Computed values

aluminium nitride, Be-H pair (Be(Al)–H(i)), charge 0, atom: Be with 3 N at 1.72 Å and 3 Al at 2.59 Å, part of the defect
functional: DFT-r2SCAN
Bader charge of Be (ground state): 1.68 e

ScAl [Pm-3m, No. 221], Be substituting for Sc (Be(Sc))
functional: DFT-r2SCAN
Bader charge of Be: 0.01 e
magnetic moment of Be: 0 μB
relaxation volume: -9.9 Å³
shortest Be-Al distance: 2.59 Å

zinc(II) sulfide [F-43m, No. 216], Be_Zn at the (111) intrinsic stacking fault, charge 0
functional: DFT-r2SCAN
Bader charge of Be (on the site nearest the fault plane): 1.68 e
distance from Be to its nearest atom (on the site nearest the fault plane): 2.163 Å
Bader charge of Be (far from the fault): 1.68 e
distance from Be to its nearest atom (far from the fault): 2.161 Å
relaxation volume (far from the fault): -11.5 Å³

aluminium arsenide, Be-H pair (Be(Al)–H(i)), charge 0, atom: Be with 3 As at 2.23 Å, part of the defect
functional: DFT-r2SCAN
Bader charge of Be (ground state): 1.54 e

Os [P63/mmc], Be on Os's site at the I2 stacking fault on (0001)
functional: DFT-r2SCAN
Bader charge of Be (on the site nearest the fault plane): 1.52 e
distance from Be to its nearest atom (on the site nearest the fault plane): 2.688 Å
Bader charge of Be (far from the fault): 1.57 e
distance from Be to its nearest atom (far from the fault): 2.663 Å
relaxation volume (far from the fault): -2.8 Å³